DFT results

optB88-vdW run on magnesium metastannate (MgSnO3) (P21/m, no. 11), (001)-plane biaxial strain: -3% finished: calculated smallest direct gap = 1.438 eV
HSE06 run on Cl3HgINa2 (P1, no. 1), same cell size and shape as Ag2HgCl3I finished: calculated smallest direct gap = 3.597 eV
HSE06+D3 run on hafnium molybdate (HfMo2O8) (P-3m1, no. 164) finished: calculated smallest direct gap = 4.944 eV
PBEsol run on indium sulphide (In2S3) (C2/m, no. 12) finished: calculated smallest direct gap = 0.981 eV [measured: In2S3 (β, I41/amd): smallest direct gap = 2.03 eV (300 K, optical)]
HSE06 run on GeLaO6Ta (P-31c, no. 163) finished: calculated smallest direct gap = 5.335 eV
r2SCAN run on Ta2Nb2AsN3 (Pmm2), +1.6% biaxial strain in the (001) plane, other dimensions held finished: calculated smallest direct gap = 0.416 eV
r2SCAN+D3(BJ)-ATM run on BiCdI6Rb (P312, no. 149), 1.5 GPa finished: calculated smallest direct gap = 3.013 eV
HSE06 run on delafossite copper(I) aluminate (R-3m, no. 166), uniaxial strain ε = +1.6% along [11-20] finished: calculated smallest direct gap = 4.008 eV
DD-r2SCANH run on Cl2H5N (Imm2, no. 44) finished: calculated smallest direct gap = 9.119 eV
HSE06 run on InO4Rb2Tl (P2/m, no. 10), (010)-plane biaxial strain: +1% finished: calculated smallest direct gap = 2.613 eV
HSE06+D3(BJ) run on BrCl3I8 (P1, no. 1), (100)-plane biaxial strain: -1.5% finished: calculated smallest direct gap = 2.395 eV, energy relative to the unstrained cell = 1.011 meV/atom, mean in-plane stress, positive in tension = -0.294 GPa
evGW0@r2SCAN run on CsBeAs (P63/mmc) finished: calculated smallest direct gap = 1.597 eV
PBE0-1/3+SOC run on ordered In0.375Ga0.625Sb (R3m, no. 160) finished: calculated smallest direct gap = 0.942 eV
HSE06 run on platinum monosulfide (PtS) (P42/m, no. 84) finished: calculated smallest direct gap = 1.349 eV [measured: PtS (P42/mmc): optical gap = 0.8 eV (300 K, direct)]
HSE03 run on LiGaTe2 (P3m1), on the lattice of LiAlTe2 finished: calculated smallest direct gap = 0.851 eV [measured: unstrained LiGaTe2 (chalcopyrite, I-42d): band gap = 2.31 eV]
HSE06 run on ScLiO2 (P63/mmc) finished: calculated smallest direct gap = 5.317 eV